Formula; Case; Method; Remark; Ru 3d5/2 binding energy shift relative to the substrate peak [eV]; Initial-state contribution to the Ru 3d5/2 core-level shift relative to the substrate peak [eV]; Final-state component of the Ru 3d5/2 CLS (referenced to the substrate line) [eV]
bare RuAl (110) substrate; "surface Ru atom (bonded to 6 Al and 4 Ru, and to Cl of the adsorbate; 0.2 Å above the adsorbate-free surface's top heavy atom; one of 3 alike) beside intact adsorbed SnCl4, adsorbed at an areal density of 1.00/nm²"; r²SCAN ΔSCF on r²SCAN+rVV10 geometries; "its lab check passed, but had no case like this; partly dissociated, with a bond stretched by over 18%; at best metastable, as a reacted form is lower"; 0.17; 0.30; -0.13